{"compound": "Fe3Pt4Ru", "space_group": "I4/mmm", "method": "DFT-HSE06", "remark": "not the ground state; doubtful: the cell and its end members may not have kept one structure", "formation energy referenced to the P4/mmm phases of FePt and RuPt [meV per atom]": -46.91}
{"compound": "FeRuPt2", "space_group": "P4/mmm", "method": "RPA@PBEsol", "remark": "doubtful: it includes the strain energy of another functional's geometry", "formation energy referenced to the P4/mmm phases of FePt and RuPt [meV per atom]": 33.31}